{"compound": "Rb2SrCeO4", "space_group": "P2/m", "method": "r²SCAN", "nearest-neighbour bond length d(Ce–O) [angstrom]": 2.20, "nearest-neighbour bond length d(Sr–O) [angstrom]": 2.52, "nearest-neighbour bond length d(Rb–O) [angstrom]": 2.86}
{"compound": "rhombohedral AuSiP", "space_group": "R3m", "method": "r²SCAN", "splitting of the top two valence bands [eV]": 0.70}
{"compound": "orthorhombic Nb2BC", "space_group": "Cmcm", "method": "r²SCAN", "σ_abs/V for a small spherical nanoparticle in water at λ = 400–700 nm [μm²/μm³]": 11, "σ_abs/V for a small spherical nanoparticle in water at λ = 700–1350 nm [μm²/μm³]": 6.5}
{"compound": "triclinic C11H12O5N2", "space_group": "P1", "method": "r²SCAN+rVV10", "mean Bader effective charge QB of C [e]": 0.38, "mean Bader effective charge QB of H [e]": 0.12, "mean Bader effective charge QB of O [e]": -0.93, "mean Bader effective charge QB of N [e]": -0.48}
{"compound": "triclinic CrO(PO4)", "space_group": "P-1", "method": "r²SCAN+U+rVV10", "nearest-neighbour bond length d(P–O) [angstrom]": 1.50, "nearest-neighbour bond length d(Cr–O) [angstrom]": 1.55}
{"compound": "tetragonal Ta3Mo", "space_group": "P4/nmm", "method": "r²SCAN", "average atomic basin volume of tantalum from Bader analysis [Å3]": 17.1, "average atomic basin volume of molybdenum from Bader analysis [Å3]": 17.9}
{"compound": "Cs2CoI5", "space_group": "I4mm", "method": "r²SCAN+U+rVV10", "effective mass of electrons [m0]": 1.10}
{"compound": "C16H12CdN10O6", "space_group": "P-1", "method": "r²SCAN+rVV10", "energy above the convex hull [meV atom⁻¹]": 473, "cohesive energy [eV atom⁻¹]": 4.85, "density ρ [g/cm^3]": 1.94}
{"compound": "monoclinic La3MgC", "space_group": "C2/m", "method": "r²SCAN", "mean Bader effective charge QB of La [e]": 0.93, "mean Bader effective charge QB of Mg [e]": -0.81, "mean Bader effective charge QB of C [e]": -1.98}
{"compound": "CaBe2Ge2-type HoIr2Si2", "method": "r²SCAN", "mean Bader effective charge QB of Ho [e]": 1.75, "mean Bader effective charge QB of Ir [e]": -2.05, "mean Bader effective charge QB of Si [e]": 1.18}
{"compound": "orthorhombic LaAuGa2Al", "space_group": "Imm2", "method": "r²SCAN", "bandwidth of hyperbolic dispersion [eV]": 0.00, "mean interband ε″ (800–2500 nm)": 36}
{"compound": "monoclinic La4Ni2In3", "space_group": "P2/m", "method": "r²SCAN", "mean Bader effective charge QB of La [e]": 1.22, "mean Bader effective charge QB of Ni [e]": -1.02, "mean Bader effective charge QB of In [e]": -0.95}